First-principles data

## non-crystalline In–Ga–Zn oxide with [In]:[Ga]:[Zn] = 4:1:1, O atom (neighbours Ga at 1.89 Å (which has 4 O), Ga at 1.97 Å (4 O), Zn at 2.10 Å (4 O), In at 2.19 Å (5 O); 2.48 Å from the defect) at an O vacancy holding one H (charge -1; as H on metal; the missing O was bonded to 2 In, 1 Ga and 1 Zn; nearest metals Zn at 2.0 Å, In at 2.2 Å, In at 2.3 Å, Ga at 2.5 Å and Ga at 3.3 Å)
LAK on r2SCAN geometries results
remark: such values missed their lab check; a learned potential made the glass; it may ionize in a larger cell; metals trap two of the electrons, and in HSE06 such forms are almost never as stable as charge +1
¹⁷O C_Q: 2.42 MHz
asymmetry η_Q of the quadrupole coupling tensor: 0.51

## non-crystalline In–Ga–Zn oxide with [In]:[Ga]:[Zn] = 1:4:1, O atom (bonded to 3 Ga; 3.43 Å from the defect) at an O vacancy (charge 0; the missing O was bonded to 2 Ga and 1 Zn; nearest metals Ga at 1.5 Å, Ga at 1.6 Å, Zn at 2.7 Å, Ga at 3.0 Å and Ga at 3.5 Å)
HSE06 on r2SCAN geometries results
remark: such values missed their lab check; a learned potential made the glass
¹⁷O C_Q: 6.27 MHz

## amorphous-phase Ga2O3, O atom (bonded to 3 Ga; 2.93 Å from the defect) at an O vacancy holding two H (charge +2; as one H on metal and a hydroxyl; the missing O was bonded to 3 Ga; nearest metals Ga at 1.8 Å, Ga at 1.8 Å, Ga at 2.3 Å, Ga at 2.9 Å and Ga at 3.3 Å)
r²SCAN results
remark: such values missed their lab check; a learned potential made the glass
¹⁷O C_Q: 5.43 MHz
asymmetry η_Q of the quadrupole coupling tensor: 0.14

## amorphous In-Ga oxide (In:Ga = 1:2), O atom (bonded to 1 In and 2 Ga at 1.82 to 2.07 Å), defect-free, quenched sample 6
HSE06 on r2SCAN geometries results
remark: such values missed their lab check; a learned potential made the glass
¹⁷O C_Q: 5.32 MHz

## amorphous-phase InGaZnO4, O atom (bonded to 1 In, 2 Ga and 1 Zn; 3.33 Å from the defect) at an O vacancy with one H 3.5 Å away (charge -1; as H on metal; the missing O was bonded to 3 In and 1 Ga; the metals nearest to the vacant site are In at 1.6 Å, In at 1.8 Å, In at 2.2 Å, Zn at 3.5 Å and Ga at 3.6 Å)
r²SCAN results
remark: such values missed their lab check; a learned potential made the glass; metals trap two of the electrons, and in HSE06 such forms are almost never as stable as charge +1
¹⁷O C_Q: 3.48 MHz
asymmetry η_Q of the quadrupole coupling tensor: 0.54

## non-crystalline In–Ga–Zn oxide with [In]:[Ga]:[Zn] = 2:3:1, O atom (bonded to 2 In and 2 Ga; to 1 In and 2 Ga without the defect; 3.08 Å from the defect) at interstitial H (charge -1; as a hydroxyl; nearest metals In at 2.6 Å, In at 2.7 Å, In at 2.7 Å, In at 2.8 Å and In at 2.9 Å)
HSE06 on r2SCAN geometries results
remark: such values missed their lab check; a learned potential made the glass; it may ionize in a larger cell; metals trap two of the electrons, and in HSE06 such forms are almost never as stable as charge +1; includes a lasting rearrangement of the glass
¹⁷O C_Q: 3.49 MHz

## amorphous In-Ga-Zn oxide (In:Ga:Zn = 5:1:6), O atom (bonded to 1 In, 1 Ga and 1 Zn at 1.84 to 2.15 Å), defect-free, quenched sample 6
HSE06 on r2SCAN geometries results
remark: such values missed their lab check; a learned potential made the glass
¹⁷O C_Q: 3.20 MHz

## non-crystalline In–Ga–Zn oxide with [In]:[Ga]:[Zn] = 3:2:1, O atom (bonded to 3 In and 1 Ga; 2.82 Å from the defect) at an O vacancy (charge +2; the missing O was bonded to 4 In; nearest metals In at 2.3 Å, In at 2.4 Å, In at 2.6 Å, In at 2.7 Å and Ga at 3.3 Å)
HSE06 on r2SCAN geometries results
remark: such values missed their lab check; a learned potential made the glass; the structure isn't a minimum in HSE06
¹⁷O C_Q: 2.17 MHz

## a-In-Ga-O (cation ratio In:Ga = 3:1), O atom (bonded to 2 In and 1 Ga; 3.94 Å from the defect) at interstitial H (charge +1; as a hydroxyl; nearest metals Ga at 2.4 Å, In at 2.6 Å, In at 2.7 Å, In at 2.9 Å and In at 3.1 Å)
HSE06 on r2SCAN geometries results
remark: such values missed their lab check; a learned potential made the glass
¹⁷O C_Q: 4.14 MHz

## amorphous Ga-Zn oxide (Ga:Zn = 1:2), O atom (bonded to 1 Ga and 3 Zn; 2.99 Å from the defect) at an O vacancy holding two H (charge +2; as one H on metal and a hydroxyl; the missing O was bonded to 1 Ga and 3 Zn; nearest metals Zn at 1.7 Å, Zn at 2.0 Å, Zn at 2.9 Å, Ga at 3.0 Å and Zn at 3.1 Å)
LAK on r2SCAN geometries results
remark: such values missed their lab check; a learned potential made the glass; includes a lasting rearrangement of the glass; the sign means little, as η is near 1
¹⁷O C_Q: 3.33 MHz

## a-In-Zn-O (cation ratio In:Zn = 1:3), O atom (bonded to 1 In and 3 Zn; 3.27 Å from the defect) at interstitial H (charge +1; as a hydroxyl; nearest metals Zn at 2.3 Å, Zn at 2.4 Å, In at 2.7 Å, Zn at 2.9 Å and Zn at 3.2 Å)
LAK on r2SCAN geometries results
remark: such values missed their lab check; a learned potential made the glass; includes a lasting rearrangement of the glass
¹⁷O C_Q: -2.93 MHz

## a-Ga-Zn-O (cation ratio Ga:Zn = 5:1), O atom (bonded to 2 Ga and 1 Zn at 1.80 to 1.95 Å), defect-free quenched configuration #7
HSE06 on r2SCAN geometries results
remark: such values missed their lab check; a learned potential made the glass
¹⁷O C_Q: 4.40 MHz

## non-crystalline In–Ga–Zn oxide with [In]:[Ga]:[Zn] = 1:2:1, O atom (bonded to 2 Ga and 2 Zn at 1.84 to 2.18 Å), defect-free quenched configuration #8
HSE06 on r2SCAN geometries results
remark: such values missed their lab check; a learned potential made the glass; the sign means little, as η is near 1
¹⁷O C_Q: -2.24 MHz

## a-In-Zn-O (cation ratio In:Zn = 1:1), O atom (bonded to 2 In and 2 Zn at 1.99 to 2.20 Å), defect-free quenched configuration #6
r²SCAN results
remark: such values missed their lab check; a learned potential made the glass
¹⁷O C_Q: 1.80 MHz
asymmetry η_Q of the quadrupole coupling tensor: 0.58

## non-crystalline In–Ga–Zn oxide with [In]:[Ga]:[Zn] = 5:1:3, O atom (bonded to 2 In and 2 Zn; 3.41 Å from the defect) at an O vacancy (charge +2; the missing O was bonded to 2 In and 2 Zn; nearest metals Zn at 1.8 Å, Zn at 2.0 Å, In at 2.4 Å, In at 2.4 Å and Ga at 3.1 Å)
LAK on r2SCAN geometries results
remark: such values missed their lab check; a learned potential made the glass; includes a lasting rearrangement of the glass
¹⁷O C_Q: -2.03 MHz

## amorphous In-Ga-Zn oxide (In:Ga:Zn = 1:1:2), O atom (bonded to 1 Ga and 2 Zn; 4.00 Å from the defect) at an O vacancy holding two H (charge 0; as two H on metals; the missing O was bonded to 1 Ga and 2 Zn; nearest metals Ga at 1.9 Å, Zn at 1.9 Å, Zn at 2.1 Å, Zn at 3.1 Å and Ga at 3.3 Å)
r²SCAN results
remark: such values missed their lab check; a learned potential made the glass
¹⁷O C_Q: 4.03 MHz
asymmetry η_Q of the quadrupole coupling tensor: 0.14

## a-Ga-Zn-O (cation ratio Ga:Zn = 2:1), O atom (bonded to 1 Ga and 3 Zn; 2.68 Å from the defect) at an O vacancy holding one H (charge -1; as H on metal; the missing O was bonded to 2 Ga and 2 Zn; nearest metals Ga at 1.8 Å, Zn at 2.1 Å, Zn at 2.1 Å, Ga at 2.4 Å and Ga at 3.3 Å)
r²SCAN results
remark: such values missed their lab check; a learned potential made the glass; metals trap two of the electrons; includes a lasting rearrangement of the glass
¹⁷O C_Q: 3.90 MHz
asymmetry η_Q of the quadrupole coupling tensor: 0.57

## a-In-Zn-O (cation ratio In:Zn = 2:1), O atom (of a hydroxyl; neighbours Zn at 2.01 Å (which has 5 O), Zn at 2.15 Å (5 O), In at 2.19 Å (6 O); H at 0.965 Å; 0.96 Å from the defect) at interstitial H (charge -1; as a hydroxyl; nearest metals Zn at 2.4 Å, In at 2.5 Å, Zn at 2.8 Å, Zn at 2.8 Å and Zn at 2.9 Å)
r²SCAN results
remark: such values missed their lab check; a learned potential made the glass; it may ionize in a larger cell; metals trap two of the electrons, and in HSE06 such forms are almost never as stable as charge +1; includes a lasting rearrangement of the glass
¹⁷O C_Q: -7.53 MHz
asymmetry η_Q of the quadrupole coupling tensor: 0.45

## amorphous In-Zn oxide (In:Zn = 1:2), O atom (bonded to 4 In at 2.06 to 2.25 Å), defect-free, quenched sample 6
HSE06 on r2SCAN geometries results
remark: such values missed their lab check; a learned potential made the glass
¹⁷O C_Q: -3.00 MHz

## amorphous In-Zn oxide (In:Zn = 5:1), O atom (bonded to 2 In and 2 Zn; 3.15 Å from the defect) at interstitial H (charge +1; as a hydroxyl; nearest metals Zn at 2.4 Å, In at 2.6 Å, Zn at 2.7 Å, In at 2.7 Å and In at 2.8 Å)
LAK on r2SCAN geometries results
remark: such values missed their lab check; a learned potential made the glass; the sign means little, as η is near 1
¹⁷O C_Q: 2.33 MHz

## a-In-Ga-O (cation ratio In:Ga = 2:1), O atom (bonded to 2 In and 1 Ga; 2.74 Å from the defect) at an O vacancy holding two H (charge 0; as two H on metals; the missing O was bonded to 2 In and 2 Ga; nearest metals In at 1.9 Å, Ga at 2.1 Å, In at 2.1 Å, Ga at 2.9 Å and Ga at 3.4 Å)
LAK on r2SCAN geometries results
remark: such values missed their lab check; a learned potential made the glass; includes a lasting rearrangement of the glass
¹⁷O C_Q: 2.80 MHz

## non-crystalline In–Ga–Zn oxide with [In]:[Ga]:[Zn] = 1:1:4, O atom (bonded to 1 In and 3 Zn at 1.97 to 2.26 Å), defect-free quenched configuration #5
HSE06 on r2SCAN geometries results
remark: such values missed their lab check; a learned potential made the glass
¹⁷O C_Q: 2.73 MHz

## non-crystalline In–Ga–Zn oxide with [In]:[Ga]:[Zn] = 2:1:3, O atom (bonded to 4 In; 3.71 Å from the defect) at interstitial H (charge -1; as a hydroxyl; nearest metals In at 2.3 Å, In at 2.5 Å, Zn at 2.5 Å, Zn at 2.6 Å and Zn at 2.7 Å)
r²SCAN results
remark: such values missed their lab check; a learned potential made the glass; metals trap two of the electrons, and in HSE06 such forms are almost never as stable as charge +1
¹⁷O C_Q: -1.34 MHz
asymmetry η_Q of the quadrupole coupling tensor: 0.82

## amorphous In-Ga oxide (In:Ga = 1:1), O atom (bonded to 4 In and 1 Ga; 2.93 Å from the defect) at an O vacancy holding one H (charge -1; as H on metal; the missing O was bonded to 4 In; nearest metals In at 2.0 Å, In at 2.1 Å, In at 2.3 Å, In at 2.4 Å and In at 3.8 Å)
HSE06 on r2SCAN geometries results
remark: such values missed their lab check; a learned potential made the glass; it may ionize in a larger cell; metals trap two of the electrons, and in HSE06 such forms are almost never as stable as charge +1; the sign means little, as η is near 1
¹⁷O C_Q: 1.87 MHz